Task: estimate the rev-vdW-DF2 result for Ir(hfac)(CO)2 adsorbed on Ir(111) precovered with 4.3 C2H5 per nm² (1.61 nm² cell, hfac: hexafluoroacetylacetonate).
Answer: minimum Ir(ads)-Ir(surf) bond distance 2.64 Å, minimum adsorbate–surface C–Ir distance 1.93 Å, d_max(Ir-C) within the adsorbate 2.05 Å, d_max(C-O) within the adsorbate 1.27 Å, d_max(Ir-O) within the adsorbate 2.10 Å and maximum C-C bond length within the adsorbate 1.54 Å